Calculated properties

Q: What does harmonic transition-state theory on rev-vdW-DF2 give for the reaction Ni(iPr-amd)2* → Ni(CH3CH(CH2)NC(CH3)NCH(CH3)CH3)(iPr-amd)* + H* on Al/Ni-terminated NiAl(110) precovered with 21.9 Ni per nm² (1.64 nm² cell, iPr-amd: N,N'-diisopropylacetamidinate) (remark: this method missed its lab check on clean surfaces' barriers; the barrier may be far too high, as the path may not begin at the reactant's lowest pose; the surface itself rearranges; the program warned about an electronic state; may be too fast, as any rise to the separated fragments isn't counted)?
A: The lg(k_fwd/s⁻¹) at 200 °C is 1.3, the lg(k_fwd/s⁻¹) at 300 °C is 3.3 and the lg(k_fwd/s⁻¹) at 400 °C is 4.7.

Task: estimate the harmonic transition-state theory on r2SCAN+rVV10//rev-vdW-DF2 result for the reaction SiH3CH3* → CH3* + SiH3* on Si-terminated PtSi(011) (axes b < a < c) precovered with 3.8 CH2CHCH2 per nm² (supercell area of 1.58 nm²) (remark: the same calculation in rev-vdW-DF2 missed its lab check on clean surfaces' barriers; the barrier may be too high, as the path starts above the reactants' lowest state).
Answer: lg(k_fwd/s⁻¹) at 200 °C -13.5, lg(k_fwd/s⁻¹) at 300 °C -9.2, lg(k_fwd/s⁻¹) at 400 °C -6.2, log10 kb (s⁻¹ per site, unit coverages) at 300 °C -12.5 and log10 γ (reaction probability per gas-phase collision with the surface, no blocking by the layer, 300 °C) -21.3

Q: What does harmonic transition-state theory on RPBE//rev-vdW-DF2 give for the reaction Al(CH3)3* → Al(CH3)2* + CH3* on Ru(0001) precovered with 2.5 acac per nm² (1.59 nm² cell, acac: acetylacetonate) (remark: an adsorbed state may be short-lived; the barrier may be too low, as DFT didn't follow the whole path; the saddle is mainly another motion than the bond's breaking; may be too fast, as any rise to the separated fragments isn't counted)?
A: The lg(k_fwd/s⁻¹) at 200 °C is 7.1, the lg(k_fwd/s⁻¹) at 300 °C is 8.0 and the lg(k_fwd/s⁻¹) at 400 °C is 8.6.

Q: What does harmonic transition-state theory on rev-vdW-DF2 give for CHC(O)CC(CH)O* dissociation into CHC(O)CCO* and CH* on Ir(100) (remark: this method missed its lab check on barriers)?
A: The lg(k_fwd/s⁻¹) at 200 °C is 5.0, the lg(k_fwd/s⁻¹) at 300 °C is 6.5, the lg(k_fwd/s⁻¹) at 400 °C is 7.6 and the log10 kb (s⁻¹ per site, unit coverages) at 300 °C is 3.9.

Q: What does harmonic transition-state theory on optB88-vdW//rev-vdW-DF2 give for the reaction Mo(NH2)Cp2* → Mo(NH2)(Cp)* + (Cp)* on Mo/N-terminated β-Mo2N(001) (remark: the same calculation in rev-vdW-DF2 missed its lab check on barriers; an adsorbate's ring lies on the surface, and has nearly left its metal)?
A: The lg(k_fwd/s⁻¹) at 200 °C is 5.7, the lg(k_fwd/s⁻¹) at 300 °C is 6.9 and the lg(k_fwd/s⁻¹) at 400 °C is 7.8.

Q: What does harmonic transition-state theory on RPBE//rev-vdW-DF2 give for SiCl4(a) → SiCl3(a) + Cl(a) on Si-terminated Mo3Si(110) predosed to a coverage of 8.9 O atoms/nm² (supercell area of 1.35 nm²) (remark: the layer has a lower arrangement that the search missed; the layer rearranges into a higher form than its reference, and a lower one may exist; the reactant is unbound in this method, so this means little)?
A: The lg(k_fwd/s⁻¹) at 200 °C is -5.5, the lg(k_fwd/s⁻¹) at 300 °C is -2.4 and the lg(k_fwd/s⁻¹) at 400 °C is -0.3.

Q: What does harmonic transition-state theory on r2SCAN+rVV10//rev-vdW-DF2 give for the reaction SiCl* + H* → HCl* + Si* on Co(0001) (remark: the same calculation in rev-vdW-DF2 missed its lab check on barriers; the path's real top is probably higher; only an estimate, as no saddle converged)?
A: The log10 k_fwd (s⁻¹ per site, unit coverages) at 200 °C is -7.2, the log10 k_fwd (s⁻¹ per site, unit coverages) at 300 °C is -3.5, the log10 k_fwd (s⁻¹ per site, unit coverages) at 400 °C is -0.9 and the log10 kb (s⁻¹ per site, unit coverages) at 300 °C is 11.6.

Q: What does harmonic transition-state theory on r2SCAN+rVV10//rev-vdW-DF2 give for the elementary step CH2CHCHCH2* → CH2CHCHCH* + H* at the Hf/N-terminated (100) surface of HfN (remark: the same calculation in rev-vdW-DF2 missed its lab check on barriers)?
A: The lg(k_fwd/s⁻¹) at 200 °C is -4.3, the lg(k_fwd/s⁻¹) at 300 °C is -1.2, the lg(k_fwd/s⁻¹) at 400 °C is 0.9, the log10 kb (s⁻¹ per site, unit coverages) at 300 °C is 2.9 and the base-10 logarithm of the reactive sticking coefficient at 300 °C is 0.0.

Task: estimate the harmonic transition-state theory on rev-vdW-DF2 result for SiCl4* → SiCl3* + Cl* on Si-terminated tetragonal MoSi2(112) with 8.1 Cl/nm² preadsorbed (supercell area of 1.24 nm²) (remark: this method missed its lab check on clean surfaces' barriers; the surface itself rearranges; the layer has a lower arrangement that the search missed; the saddle has no imaginary mode on a rigid slab; the layer rearranges into a higher form than its reference, and a lower one may exist; may include a further rebuilding of the surface; the saddle is mainly another motion than the bond's breaking; may be too fast, as any rise to the separated fragments isn't counted).
Answer: lg(k_fwd/s⁻¹) at 200 °C -14.3, lg(k_fwd/s⁻¹) at 300 °C -9.7 and lg(k_fwd/s⁻¹) at 400 °C -6.5

Q: What does harmonic transition-state theory on optB88-vdW//rev-vdW-DF2 give for the reaction AlH(dmap)* → Al(dmap)* + H* on Al/Cu-terminated θ-CuAl2(101) (dmap: 1-dimethylamino-2-propoxide) (remark: the same calculation in rev-vdW-DF2 missed its lab check on barriers)?
A: The lg(k_fwd/s⁻¹) at 200 °C is 7.9, the lg(k_fwd/s⁻¹) at 300 °C is 8.8, the lg(k_fwd/s⁻¹) at 400 °C is 9.4 and the log10 kb (s⁻¹ per site, unit coverages) at 300 °C is 8.9.

Task: estimate the harmonic transition-state theory on RPBE//rev-vdW-DF2 result for the reaction Si2H6* → 2 SiH3* on Si-terminated tetragonal WSi2(112) precovered with 4.0 N(CH3)2 per nm² (supercell area of 1.24 nm²) (remark: DFT didn't follow the whole path; the reactant is unbound in this method, so this means little).
Answer: lg(k_fwd/s⁻¹) at 200 °C -14.5, lg(k_fwd/s⁻¹) at 300 °C -10.2 and lg(k_fwd/s⁻¹) at 400 °C -7.1

Task: estimate the harmonic transition-state theory on rev-vdW-DF2 result for the reaction ZrHCpCl2* + H* → ZrCpCl2* + H2* on Al-terminated D023-ZrAl3(110) (remark: this method missed its lab check on barriers; a lower minimum lies just before the saddle).
Answer: log10 k_fwd (s⁻¹ per site, unit coverages) at 200 °C -1.3, log10 k_fwd (s⁻¹ per site, unit coverages) at 300 °C 1.3 and log10 k_fwd (s⁻¹ per site, unit coverages) at 400 °C 3.2

Q: What does harmonic transition-state theory on rev-vdW-DF2 give for the reaction Rh(acac)(cod)* → Rh(cod)* + acac* on Rh(111) precovered with 2.5 CH3 per nm² (1.57 nm² cell, acac: acetylacetonate, cod: 1,5-cyclooctadiene) (remark: this method missed its lab check on clean surfaces' barriers; the layer rearranges into a higher form than its reference, and a lower one may exist; the search may have missed a lower arrangement of the layer; DFT didn't follow the whole path; may be too fast, as any rise to the separated fragments isn't counted)?
A: The lg(k_fwd/s⁻¹) at 200 °C is 8.3, the lg(k_fwd/s⁻¹) at 300 °C is 9.2 and the lg(k_fwd/s⁻¹) at 400 °C is 9.9.

Task: estimate the harmonic transition-state theory on rev-vdW-DF2 result for the reaction cyclo[CCCCHCHCH]* → CCHCHCHCC* on Si/Ti-terminated C54-TiSi2(131) (axes a < b < c) (remark: this method missed its lab check on barriers).
Answer: lg(k_fwd/s⁻¹) at 200 °C 1.1, lg(k_fwd/s⁻¹) at 300 °C 3.2, lg(k_fwd/s⁻¹) at 400 °C 4.6 and log₁₀ of the backward rate constant kb (s⁻¹) at 300 °C 2.2

Q: What does harmonic transition-state theory on RPBE//rev-vdW-DF2 give for the reaction Ru(dmbd)(CO)3* → Ru(CO)3* + dmbd* on Al/Ru-terminated RuAl(110) (dmbd: 2,3-dimethylbutadiene) (remark: only an estimate, as no saddle converged)?
A: The lg(k_fwd/s⁻¹) at 200 °C is 2.0, the lg(k_fwd/s⁻¹) at 300 °C is 4.1, the lg(k_fwd/s⁻¹) at 400 °C is 5.6, the log10 kb (s⁻¹ per site, unit coverages) at 300 °C is -6.7 and the base-10 logarithm of the reactive sticking coefficient at 300 °C is -12.4.

Task: estimate the harmonic transition-state theory on RPBE//rev-vdW-DF2 result for PF_ads → F_ads + P_ads on CoSi2(110), Co/Si-terminated.
Answer: lg(k_fwd/s⁻¹) at 200 °C 7.5, lg(k_fwd/s⁻¹) at 300 °C 8.3, lg(k_fwd/s⁻¹) at 400 °C 8.9 and log10 kb (s⁻¹ per site, unit coverages) at 300 °C -2.4